Calculated properties

Task: estimate the rev-vdW-DF2 result for the band of the skeletal bend at CH bonded to two C and Hf (the 2nd highest in wavenumber of 3 such; 2 modes per cell) at the reacting site after the step O-H* + Hf(MeCp)2Me(OMe) → O-Hf(MeCp)2Me* + MeOH on α-cristobalite SiO2(101) with a single-silanol density of 4.9 nm⁻² (1.6 nm² cell) (remark: not checked against measurements; the product may have lower forms).
Answer: per-cell infrared absorption intensity for light polarized normal to the surface 0.2 km/mol